{"compound": "amorphous La2Si2O7", "system": "Ta on La's site", "method": "DFT-HSE06", "remark": "this method missed its lab check; a learned potential made the glass", "trap level σ over sites (vertical transition +2 → +1, energies from E_v) [eV]": 0.44, "trap level σ over sites (vertical transition +1 → +2, energies from E_v) [eV]": 0.48, "trap level σ over sites (vertical transition 0 → +1, energies from E_v) [eV]": 1.05, "trap level σ over sites (vertical transition -1 → 0, energies from E_v) [eV]": 0.45}
{"compound": "amorphous InGaZnO4", "system": "Zn on Ga's site", "method": "DFT-HSE06", "remark": "this method missed its lab check; a learned potential made the glass; only 3 of 6 sites gave a value", "trap level σ over sites (vertical transition -1 → 0, energies from E_v) [eV]": 0.04}